With r²SCAN ΔSCF on r²SCAN+rVV10 geometries, we obtain for a surface Mo atom (bonded to H and 10 Mo; level with the adsorbate-free surface's top heavy atom; one of 4 alike) beside reacted SiH3(NMe2) (split into C2H6NSi (on Mo) and 3 × H (on Mo)) on bare Mo(110) (coverage 0.89 per nm²) (remark: its lab check passed, but had no case like this; other products may be lower) a Mo 3d5/2 BE (vs. EF, one-point calibration to experiment) of 227.73 eV, a Mo 3d5/2 chemical shift referenced to the substrate's own Mo 3d5/2 line of -0.17 eV, a Mo 3d5/2 initial-state shift vs. the substrate line of -0.05 eV and a ΔBE_final(Mo 3d5/2) vs. substrate peak of -0.12 eV.